First-principles data

ZrSbF7 (Cmme) was studied in r²SCAN+rVV10, where its mass per unit volume equals 4.71 g/cm3, its decomposition energy ΔEd (compound minus competing phases) equals 69 meV/atom and its E_coh equals 4.98 eV/atom.
Within r²SCAN+U, Fe2TcO5 (P-3c1) is found to have a mass per unit volume of 5.80 g/cm3 and a decomposition energy ΔEd (compound minus competing phases) of 27 meV/atom.
Cu2Ge2MoTe5 (P1) (no spin) was studied in r²SCAN+rVV10, where its mass per unit volume equals 6.43 g/cm3, its E_coh equals 3.61 eV/atom and its DOS(EF) equals 0.171 per eV per atom.
Within r2SCAN, BaBiAs2 (C2/m) is found to have a mass per unit volume of 6.57 g/cm3, a decomposition energy ΔEd (compound minus competing phases) of 33 meV/atom, an E_coh of 3.21 eV/atom and a DOS(EF) of 0.10 per eV per atom.
DyZr3N2 (R-3m) (NM calculation) was studied in r2SCAN, where its mass per unit volume equals 7.54 g/cm3 and its DOS(EF) equals 0.561 per eV per atom.
Within r2SCAN, TmScCr4Si4 (P4/mmm) is found to have a mass per unit volume of 5.52 g/cm3, a decomposition energy ΔEd (compound minus competing phases) of -33 meV/atom and a DOS(EF) of 0.43 per eV per atom.
Within r2SCAN, HfInGa2 (Pmm2) (no spin) is found to have a mass per unit volume of 9.12 g/cm3, an E_coh of 3.97 eV/atom and a DOS(EF) of 0.306 per eV per atom.
Within r2SCAN, Mo2Re2H3 (Pbam) is found to have a mass per unit volume of 14.33 g/cm3, a decomposition energy ΔEd (compound minus competing phases) of 45 meV/atom, an E_coh of 4.73 eV/atom and a DOS(EF) of 0.31 per eV per atom.
Within r2SCAN, CoAl2 (P-3m1) is found to have a mass per unit volume of 5.00 g/cm3, a decomposition energy ΔEd (compound minus competing phases) of 165 meV/atom, an E_coh of 4.24 eV/atom and a DOS(EF) of 0.25 per eV per atom.
Within r2SCAN, MnNi3Si8 (Pm-3m) is found to have a mass per unit volume of 4.84 g/cm3, a decomposition energy ΔEd (compound minus competing phases) of 19 meV/atom, an E_coh of 4.85 eV/atom and a DOS(EF) of 0.29 per eV per atom.
Within r²SCAN+rVV10, Zn2BeSe3 (Cc) is found to have a mass per unit volume of 5.08 g/cm3, a decomposition energy ΔEd (compound minus competing phases) of 10 meV/atom and an E_coh of 3.41 eV/atom.
Within r2SCAN, LaLuMgAl (F-43m) is found to have a mass per unit volume of 5.84 g/cm3, a decomposition energy ΔEd (compound minus competing phases) of 36 meV/atom, an E_coh of 3.65 eV/atom and a DOS(EF) of 0.58 per eV per atom.
EuTiCr3As5 (P63mc) was studied in r2SCAN, where its mass per unit volume equals 6.49 g/cm3, its decomposition energy ΔEd (compound minus competing phases) equals 13 meV/atom, its E_coh equals 3.89 eV/atom and its DOS(EF) equals 0.25 per eV per atom.
Li2B3O4N (Cmc21) was studied in r2SCAN, where its mass per unit volume equals 3.08 g/cm3 and its E_coh equals 6.03 eV/atom.
Within r2SCAN, TiRu2O6 (C2/m) (NM calculation) is found to have a mass per unit volume of 6.25 g/cm3, an E_coh of 5.60 eV/atom and a DOS(EF) of 0.658 per eV per atom.
Within r²SCAN+U, Na3HfWO5 (C2/m) is found to have a mass per unit volume of 7.07 g/cm3 and a decomposition energy ΔEd (compound minus competing phases) of 123 meV/atom.
Ca2YP (P4/nmm) was studied in r2SCAN, where its mass per unit volume equals 2.50 g/cm3, its decomposition energy ΔEd (compound minus competing phases) equals 3 meV/atom, its E_coh equals 3.85 eV/atom and its DOS(EF) equals 0.64 per eV per atom.
Re4OsC (P-6m2) was studied in r2SCAN, where its mass per unit volume equals 20.15 g/cm3, its decomposition energy ΔEd (compound minus competing phases) equals 34 meV/atom, its E_coh equals 7.70 eV/atom and its DOS(EF) equals 0.52 per eV per atom.
Within r2SCAN, VMnNi2Sb2 (F-43m) is found to have a mass per unit volume of 7.62 g/cm3, a decomposition energy ΔEd (compound minus competing phases) of 0 meV/atom, an E_coh of 4.04 eV/atom and a DOS(EF) of 0.43 per eV per atom.
Within r²SCAN+U, FeO (I4/mmm) is found to have a mass per unit volume of 5.75 g/cm3. When FeO (wüstite, NaCl type, Fm-3m) is measured, the density is 5.7 g/cm³ (iron-deficient Fe1-xO).
Within r2SCAN, Hf4MnAlB4 (P-6m2) is found to have a mass per unit volume of 10.03 g/cm3, a decomposition energy ΔEd (compound minus competing phases) of 98 meV/atom, an E_coh of 6.38 eV/atom and a DOS(EF) of 0.34 per eV per atom.
Within r2SCAN, La2MnRuP2O2 (P-4m2) is found to have a mass per unit volume of 6.30 g/cm3, a decomposition energy ΔEd (compound minus competing phases) of 77 meV/atom, an E_coh of 5.90 eV/atom and a DOS(EF) of 0.24 per eV per atom.
Al3BO6 (P-1) was studied in r2SCAN, where its mass per unit volume equals 3.80 g/cm3, its decomposition energy ΔEd (compound minus competing phases) equals 138 meV/atom and its E_coh equals 6.41 eV/atom.
Within r²SCAN+U, NiTiMoO6 (P-31c) is found to have a mass per unit volume of 5.38 g/cm3 and a decomposition energy ΔEd (compound minus competing phases) of 90 meV/atom.